Computed values

AuPd (space group P4/mmm), on the lattice of AuCu; DFT-PBE; mean nearest-neighbor separation 2.740 Å; ⟨d⟩ from the Pd site to its 12 NNs 2.771 Å
HfF2I2 (space group P2/m), on the lattice of HfF2Br2; PBE+D3(BJ); mean nearest-neighbor separation 2.314 Å; d_avg (I site to first-shell neighbours) 2.687 Å
hexagonal Co2CuAl (space group P-6m2, No. 187), in the Co2AgAl lattice; DFT-PBE; mean nearest-neighbor separation 2.595 Å; ⟨d⟩ from the Cu site to its 12 NNs 2.685 Å
hexagonal Ba2CuS3 (space group P-6, No. 174), in the Ba2CuSe3 lattice; DFT-PBE; mean nearest-neighbor separation 2.594 Å; d_avg (S site to first-shell neighbours) 2.287 Å